TiCo in Pm-3m, (110) slab, slab thickness = 12.5 Å
functional: PBEsol
spin polarization ratio near the Fermi energy: 21.67 %
maximum site-projected spin moment: 0.732 μ_B

CoAs in Pnma, Sn at the As position (SnAs), 1-in-16 replacement
functional: PBEsol
remark: doubtful: the average over energy may be far from the value at the Fermi level itself, and can even change the other way
spin polarization ratio near the Fermi energy: 5.61 %

awaruite (Ni3Fe), (111) slab, slab thickness = 8.0 Å
functional: LDA
remark: doubtful
spin polarization ratio near the Fermi energy: -65.49 %

VSnS2Se2 in Pm, 2D sheet, 1L nanosheet
functional: PBE+D3(BJ)
remark: doubtful: differences from other cells or methods may come from unequal k-meshes, smearings or other settings
spin polarization ratio near the Fermi energy: 52.57 %
maximum site-projected spin moment: 0.934 μ_B

CoCuAl in F-43m, (110) slab, slab thickness = 9.7 Å
functional: LDA
remark: doubtful: the run may have ended in a false, metastable or unconverged electronic or spin state
spin polarization ratio near the Fermi energy: -31.83 %

CrPtTe2 in P-3m1, (11-20) slab, slab thickness = 6.2 Å
functional: WC
remark: doubtful
spin polarization ratio near the Fermi energy: -9.71 %

Fe2CoNi2 in Cm
functional: rev-vdW-DF2
spin polarization ratio near the Fermi energy: -52.61 %
maximum site-projected spin moment: 2.600 μ_B

L10 NiFe, (110) slab, slab thickness = 10.5 Å
functional: PBE
remark: doubtful
spin polarization ratio near the Fermi energy: -69.91 %

CoAgCu3 in Imm2, (010) slab, slab thickness = 5.5 Å
functional: PBE
spin polarization ratio near the Fermi energy: -61.31 %
maximum site-projected spin moment: 1.935 μ_B

NiAs-type CrSb
functional: LDA
remark: doubtful: a reported test of magnetic order or of stability may not show what is said of it
spin polarization ratio near the Fermi energy: 28.90 %

EuZn2PAs in P3m1, (11-20) surface, 8.2 Å film
functional: PBEsol
spin polarization ratio near the Fermi energy: 94.96 %
maximum site-projected spin moment: 6.642 μ_B

Hf3VN4 in Cmmm, B substituting for N (next to 5 Hf and 1 V), 1 in 16
functional: PBEsol
spin polarization ratio near the Fermi energy: 4.28 %

Nb2WVO8 in Cmm2, (010) slab, slab thickness = 6.8 Å
functional: r²SCAN
remark: not the ground state
spin polarization ratio near the Fermi energy: -91.69 %
maximum site-projected spin moment: 1.728 μ_B

Sr2Cu3O4Br2 in I4/mmm
functional: optB86b-vdW
spin polarization ratio near the Fermi energy: 11.27 %

NiCu3 in C2/m, (010) slab, slab thickness = 3.8 Å
functional: PBEsol
spin polarization ratio near the Fermi energy: -25.11 %
maximum site-projected spin moment: 0.476 μ_B

CsFeSe2 in Immm, neutral missing Cs atom (VCs), cell size N_atoms = 32
functional: LDA
remark: doubtful: the average over energy may be far from the value at the Fermi level itself, and can even change the other way
spin polarization ratio near the Fermi energy: 25.19 %

rutile CrO2, Sc at the Cr position (ScCr), 1-in-8 replacement
functional: PBEsol
remark: doubtful: the average over energy may be far from the value at the Fermi level itself, and can even change the other way
spin polarization ratio near the Fermi energy: 95.91 %

L10 MnGa, (110) slab, slab thickness = 7.7 Å
functional: PBE
remark: doubtful
spin polarization ratio near the Fermi energy: -8.69 %

MnFe in Pm-3m
functional: PBEsol
spin polarization ratio near the Fermi energy: 49.39 %
maximum site-projected spin moment: 1.613 μ_B

Cu3Au-type MnPt3, (111) slab, slab thickness = 4.5 Å
functional: PBE
spin polarization ratio near the Fermi energy: -1.91 %
maximum site-projected spin moment: 4.036 μ_B

Ni in Fm-3m, (001) surface, 21.1 Å film
functional: PBE
spin polarization ratio near the Fermi energy: -80.78 %
maximum site-projected spin moment: 0.760 μ_B

Fe, (001) slab, thickness ~8 Å, Ni replacing the outermost Fe atoms
functional: PBEsol
remark: doubtful
spin polarization ratio near the Fermi energy: -28.92 %

Ba2Mn3As2O2 in I-4m2, Ge at the As position (GeAs), 1-in-8 replacement
functional: PBE
remark: doubtful: the average over energy may be far from the value at the Fermi level itself, and can even change the other way
spin polarization ratio near the Fermi energy: -17.49 %

MnFeP2Te6, 2D sheet
functional: PBE
remark: doubtful
spin polarization ratio near the Fermi energy: -17.40 %